the reaction WOI2* → WOI* + I* on Si-terminated tetragonal WSi2(112) by harmonic transition-state theory on RPBE//rev-vdW-DF2 (remark: the surface itself rearranges; no saddle, as the path falls straight to the products) → log10 of the forward rate constant in s⁻¹ (200 °C) 13.0, log10 of the forward rate constant in s⁻¹ (300 °C) 13.1, log10 of the forward rate constant in s⁻¹ (400 °C) 13.1